Computed values

| Formula | Space group | Case | Functional | Remark | Result |
|---|---|---|---|---|---|
| monoclinic GeP | - | Se substituting for P (Se_P), crystallographic site 4i, (x, y, z) = (0.04, 0, 0.33) | r2SCAN+rVV10 with HSE06 band edges | - | unpaired electrons (charge +1) 0.00; unpaired electrons (charge 0) 1 |
| alpha-cristobalite GeO2 | P41212 | Cr substituting for Ge (Cr_Ge) | r2SCAN with HSE06 band edges | - | unpaired electrons (charge +2) 0.00; unpaired electrons (charge +1) 1; unpaired electrons (charge 0) 2; unpaired electrons (charge -1) 3 |
| Cu2ZnSnS4 | I-4 | Cu on Zn's site | r2SCAN with HSE06 band edges | - | unpaired electrons (charge 0) 1; unpaired electrons (charge -1) 0.00 |
| rock-salt BaO | Fm-3m | Na substituting for Ba (Na_Ba) | r2SCAN with HSE06 band edges | - | unpaired electrons (charge +1) 0.00; unpaired electrons (charge 0) 1; unpaired electrons (charge -1) 0.00 |
| brannerite-type CdV2O6 | - | missing vanadium atom (Va_V) | r2SCAN with HSE06 band edges | - | unpaired electrons (charge +1) 0.00; unpaired electrons (charge 0) 1; unpaired electrons (charge -1) 2; unpaired electrons (charge -2) 1; unpaired electrons (charge -3) 0.00; unpaired electrons (charge -5) 0.00 |
| Sr2GaNbO6 | I4/m | Si on Ga's site | r2SCAN with HSE06 band edges | further charges may be stable | unpaired electrons (charge +1) 0.00; unpaired electrons (charge 0) 1 |
| Cu2S | P43212 | Br substituting for S (Br_S) | r2SCAN with HSE06 band edges | - | unpaired electrons (charge +1) 0.00; unpaired electrons (charge 0) 1 |
| CuPt-ordered GaAlAs2 | R3m | As on Ga's site | r2SCAN with HSE06 band edges | - | unpaired electrons (charge +2) 0.00; unpaired electrons (charge +1) 1; unpaired electrons (charge 0) 0.00 |